Calculated properties

formula & symmetry & system & method & remark & e²qQ/h for ⁶⁹Ga [MHz] & atomic spin population (Voronoi partitioning) [electrons] \\
\hline
wurtzite GaN & P6$_{3}$mc & V$_{\mathrm{N}}$-Mn$_{\mathrm{Ga}}$, charge +2, spin 3/2, about Cs symmetry, nucleus: Ga with 4 N at 1.94 to 1.98 Å, 3.27 Å from the atom with the most spin & r2SCAN on HSE06 geometries & may be spin-contaminated & 7.31 & 0.009 \\
beta-Ga$_{2}$O$_{3}$ & - & S$_{\mathrm{O}}$-Mg$_{\mathrm{Ga}}$, charge 0, spin 1/2, on the O site with 3 Ga at a mean 1.91 Å and the Ga site with 6 O at a mean 2.00 Å, about C1 symmetry, nucleus: Ga with 6 O at 1.92 to 2.07 Å, 3.19 Å from the atom with the most spin & r2SCAN on HSE06 geometries & this charge is never the stable one & 9.61 & -0.003 \\